First-principles data

crystal & system & theory & remark & result \\
\hline
reaction Mo(C6H6)* → Mo(cyclo[CCHCHCHCHCH])* + H* on Si-terminated hexagonal MoSi2(10-11) & - & harmonic transition-state theory on rev-vdW-DF2 & this method missed its lab check on barriers & log10 of the forward rate coefficient in s⁻¹ at 200 °C -6.3; log10 of the forward rate coefficient in s⁻¹ at 300 °C -2.9; log10 of the forward rate coefficient in s⁻¹ at 400 °C -0.5; log10 of the reverse rate constant in s⁻¹ at 300 °C, per site at unit coverages -0.3 \\
reaction Al(CH3)(Cp)* → Al(Cp)* + CH3* on Al/Co-terminated CoAl(110) & - & harmonic transition-state theory on r²SCAN+rVV10//rev-vdW-DF2 & the same calculation in rev-vdW-DF2 missed its lab check on barriers; the slab's lower magnetic state isn't used & log10 of the forward rate coefficient in s⁻¹ at 200 °C 0.5; log10 of the forward rate coefficient in s⁻¹ at 300 °C 2.5; log10 of the forward rate coefficient in s⁻¹ at 400 °C 3.8; log10 of the reverse rate constant in s⁻¹ at 300 °C, per site at unit coverages 4.6 \\
the reaction PtF* + H* → Pt* + HF* on Si-terminated PtSi(011) (axes b < a < c) & - & harmonic transition-state theory on rev-vdW-DF2 & this method missed its lab check on barriers & log10 of the forward reaction rate per site in s⁻¹ at unit coverages and 200 °C -1.2; log10 of the forward reaction rate per site in s⁻¹ at unit coverages and 300 °C 1.2; log10 of the forward reaction rate per site in s⁻¹ at unit coverages and 400 °C 2.8; log10 of the reverse rate constant in s⁻¹ at 300 °C, per site at unit coverages 5.9 \\
reaction cyclo[C(CHC)CHCHCHCH]* → CHCHCHC(CH)CHC* on Rh(111) precovered with 3.0 I per nm² & surface cell area 1.01 nm² & harmonic transition-state theory on optB88-vdW//rev-vdW-DF2 & the same calculation in rev-vdW-DF2 missed its lab check on clean surfaces' barriers & log10 of the forward rate coefficient in s⁻¹ at 200 °C -1.3; log10 of the forward rate coefficient in s⁻¹ at 300 °C 1.2; log10 of the forward rate coefficient in s⁻¹ at 400 °C 3.0; log₁₀ of the backward rate constant k$_{b}$ (s⁻¹) at 300 °C 9.3 \\
scission of surface-bound SiCl$_{2}$CH$_{3}$ into surface-bound CH$_{3}$ and SiCl$_{2}$ on Ru(0001) & - & harmonic transition-state theory on optB88-vdW//rev-vdW-DF2 & the same calculation in rev-vdW-DF2 missed its lab check on barriers & log10 of the forward rate coefficient in s⁻¹ at 200 °C 4.4; log10 of the forward rate coefficient in s⁻¹ at 300 °C 5.8; log10 of the forward rate coefficient in s⁻¹ at 400 °C 6.7; log10 of the reverse rate constant in s⁻¹ at 300 °C, per site at unit coverages 5.9 \\
dissociation of surface-bound cyclo[CCHCHCHCHCH] into cyclo[CCCHCHCHCH]* and H* on Mo$_{3}$Si(110) terminated by Si & - & harmonic transition-state theory on optB88-vdW//rev-vdW-DF2 & the same calculation in rev-vdW-DF2 missed its lab check on barriers & log10 of the forward rate coefficient in s⁻¹ at 200 °C 6.1; log10 of the forward rate coefficient in s⁻¹ at 300 °C 7.4; log10 of the forward rate coefficient in s⁻¹ at 400 °C 8.3; log10 of the reverse rate constant in s⁻¹ at 300 °C, per site at unit coverages 9.9 \\
reaction Ir(acac)2* → Ir(acac)* + acac* on Si-terminated IrSi(011) (axes b < a < c) & acac: acetylacetonate & harmonic transition-state theory on optB88-vdW//rev-vdW-DF2 & the same calculation in rev-vdW-DF2 missed its lab check on barriers & log10 of the forward rate coefficient in s⁻¹ at 200 °C 8.1; log10 of the forward rate coefficient in s⁻¹ at 300 °C 8.9; log10 of the forward rate coefficient in s⁻¹ at 400 °C 9.5; log10 of the reverse rate constant in s⁻¹ at 300 °C, per site at unit coverages 8.6 \\
elementary step H$_{2}$O(ads) + Cl(ads) → HCl(ads) + OH(ads) on CsCl-type RuSi(110) with Ru/Si termination & - & harmonic transition-state theory on RPBE//rev-vdW-DF2 & - & log10 of the forward reaction rate per site in s⁻¹ at unit coverages and 200 °C 9.6; log10 of the forward reaction rate per site in s⁻¹ at unit coverages and 300 °C 10.3; log10 of the forward reaction rate per site in s⁻¹ at unit coverages and 400 °C 10.8; log10 of the reverse rate constant in s⁻¹ at 300 °C, per site at unit coverages 13.1 \\
the reaction SiI* → I* + Si* on Mo(321) & - & harmonic transition-state theory on r²SCAN+rVV10//rev-vdW-DF2 & the same calculation in rev-vdW-DF2 missed its lab check on barriers; the saddle is mainly another motion than the bond's breaking & log10 of the forward rate coefficient in s⁻¹ at 200 °C 11.2; log10 of the forward rate coefficient in s⁻¹ at 300 °C 11.4; log10 of the forward rate coefficient in s⁻¹ at 400 °C 11.5; log10 of the reverse rate constant in s⁻¹ at 300 °C, per site at unit coverages -10.2 \\
reaction Ti(CH3CH(CH2)CH3)Br3* → Ti(CH3C(CH2)CH3)Br3* + H* on Al-terminated γ-TiAl(110) & - & harmonic transition-state theory on r²SCAN+rVV10//rev-vdW-DF2 & the same calculation in rev-vdW-DF2 missed its lab check on barriers; the slab's lower magnetic state isn't used; further bonds break past the saddle & log10 of the forward rate coefficient in s⁻¹ at 200 °C 5.3; log10 of the forward rate coefficient in s⁻¹ at 300 °C 6.6; log10 of the forward rate coefficient in s⁻¹ at 400 °C 7.6; log10 of the reverse rate constant in s⁻¹ at 300 °C, per site at unit coverages 7.5 \\
the reaction TaCp(CO)4* → TaCp(CO)3* + CO* on Al-terminated Al3Ta(110) precovered with 17.2 Al per nm² & 1.86 nm² cell & harmonic transition-state theory on RPBE//rev-vdW-DF2 & may be too fast, as any rise to the separated fragments isn't counted; the reactant is unbound in this method, so this means little & log10 of the forward rate coefficient in s⁻¹ at 200 °C 8.3; log10 of the forward rate coefficient in s⁻¹ at 300 °C 9.2; log10 of the forward rate coefficient in s⁻¹ at 400 °C 9.8 \\
surface reaction HCHO_ads → CH$_{2}$_ads + O_ads on single-crystal Cu(111) & - & harmonic transition-state theory on optB88-vdW//rev-vdW-DF2 & the same calculation in rev-vdW-DF2 missed its lab check on barriers & log10 of the forward rate coefficient in s⁻¹ at 200 °C -0.5; log10 of the forward rate coefficient in s⁻¹ at 300 °C 1.8; log10 of the forward rate coefficient in s⁻¹ at 400 °C 3.4; log10 of the reverse rate constant in s⁻¹ at 300 °C, per site at unit coverages 5.5; log10 of the reactive sticking probability at 300 °C -12.6 \\